Computed values

[r2SCAN+rVV10] monoclinic K₁₁Zn₈InF₂₈ in C2/m: calculated band-gap energy = 4.04 eV
[r2SCAN] monoclinic BaSiP₂ in C2/c: net magnetization = 0.00 μB per atom
[r2SCAN+U] monoclinic nickel metavanadate (NiV₂O₆) in C2/m: modulus of elasticity in shear = 26 GPa, Young's modulus E = 63 GPa
[r2SCAN] rhombohedral Sr₂PI(101̄7) surface in R3̄m: E_surf = 0.42 J/m^2
[the study of a defect in HSE06 (with r2SCAN's lattice and size correction)] olivine-type magnesium thioaluminate, point defect Br_S: defect acceptor ionization energy EA − EV calculated with HSE06 = 3.44 eV, deepest defect transition level measured from the nearer of the VBM and CBM (HSE06) = 0.64 eV, ionisation energy of the Br donor (E_CBM − ED) from HSE06 = 0.64 eV
[r2SCAN+rVV10] tetragonal CuMgBeInTe₄ in I4̄: ΔEf = -0.51 eV atom⁻¹
[r2SCAN] tetragonal Ti₂AlGeSbTe in P4̄m2: calculated density = 6.37 g cm⁻³, signed distance to the hull of all other phases (positive above) = 127 meV/atom, cohesive energy = 4.10 eV atom⁻¹, N(EF) = 0.51 per eV per atom
[r2SCANh] triclinic BeV₂O₆ in P1̄: net magnetization = 0.00 μB per atom
[r2SCAN] hexagonal SrCu₂Si(112̄4) surface in P6₃/mmc: electron work function = 3.23 eV
[r2SCAN+rVV10] As4S3 in R3m: ΔEf = -0.12 eV atom⁻¹
[an optimally tuned hybrid (PBE-based)] monoclinic boron oxide (B₂O₃) in C2/c: calculated Eg^dir − Eg (optimally tuned hybrid) = 0.26 eV, short-range HFX fraction αSR (tuned) = 38.6 %, quadratic spread of the Wannier function used to tune the functional = 0.70 Å²
[r2SCAN] orthorhombic CsLa₃Ir₃Si₁₀ in Cmcm: ΔEf = -0.76 eV atom⁻¹
[r2SCAN] monoclinic Sc₄GaTe₃ in P2/c: net magnetization = 0.00 μB per atom
[r2SCAN+rVV10] orthorhombic Ta₂MoBAs in Cmcm: mean atomic volume = 14.6 A^3/atom
[r2SCAN+rVV10] tetragonal Nb₃Au₂(110) surface in I4/mmm: E_surf = 2.12 J/m^2
[r2SCAN] χ-WCo₃: maximum local magnetic moment = 1.13 Bohr magnetons, μ0M = 0.00 T, unsigned degree of spin polarisation at EF = 0.00 %, energetic preference for ferromagnetism over the lowest-lying alternative ordering = -23.7 meV per magnetic atom
[r2SCAN+rVV10] rhombohedral ordered CaTe₀.₂Se₀.₈ in R3̄m, neutral point defect V_Se, Se-rich: E_form = 5.24 eV
[r2SCAN] tetragonal CaCuF₄ in I4/mcm: maximum local magnetic moment = 0.77 Bohr magnetons, μ0M = 0.00 T, energetic preference for ferromagnetism over the lowest-lying alternative ordering = -2 meV per magnetic atom
[r2SCAN+rVV10] monoclinic WO₂(SO₄) in P2₁/c, (100) face: ionization potential (semilocal DFT) = 9.47 eV, E_vac − E_CBM (semilocal DFT) = 7.18 eV
[G0W0 from r2SCAN (with r2SCAN's spin-orbit coupling added)] rhombohedral Mg₂HfZrO₆ in R3: calculated smallest direct gap from G0W0 with spin-orbit coupling = 7.53 eV, calculated offset of the smallest direct gap above the band gap in G0W0 with SOC = 0.07 eV
[r2SCAN+rVV10, averaged at 300 K] cubic sodium tetrachloromercurate (Na₂HgCl₄) in Fd3̄m: average hole effective mass = 2.43 m0
[r2SCAN+rVV10] rhombohedral ordered InSe₀.₅S₀.₅ in R3m: modulus of elasticity in shear = 16 GPa, Young's modulus E = 41 GPa
[r2SCAN] triclinic Hf₇AsO₁₆ in P1: ΔEf = -3.42 eV atom⁻¹
[r2SCAN] monoclinic Fe₃Sn₄(311) surface in C2/m: E_surf = 0.99 J/m^2